Calculations on Sr2CuPd (Cm) with DFT-r2SCAN (remark: doubtful: it includes the strain energy of another functional's geometry) yield an energy of mixing from SrCu and SrPd in the R-3m structure of -63.84 meV/atom.